Calculated properties

Crystal	System	Theory	Remark	Activation barrier relative to the adsorbed state [eV]	Transition-state energy relative to the separated reactants [eV]
methylated amorphous SiO2 (a model of SiOCH), with 2.8 Si-CH3 and 1.4 OH per nm²	reaction OH* + HCOOH → O2CH* + H2O, 1.45 nm² cell	HSE06-D3(BJ)//r2SCAN+rVV10	r2SCAN+rVV10 missed its lab check on barriers; one patch of a glass that a learned potential made; the saddle covers only part of the step; the slab may have a lower form	1.03	0.26
dimerized Si(100)-(2×1) surface saturated with one H atom per dimer atom	reaction Ru(PhEt)(Et-chd) → Ru(PhEt)* + Et-chd (Ru(PhEt)(Et-chd) = (1-ethyl-1,4-cyclohexadiene)(ethylbenzene)ruthenium), 1.18 nm² supercell	HSE06-D3(BJ)//r2SCAN+rVV10	r2SCAN+rVV10 missed its lab check on barriers; a lower path may exist; from a constrained structure, not a true saddle	0.47	-0.32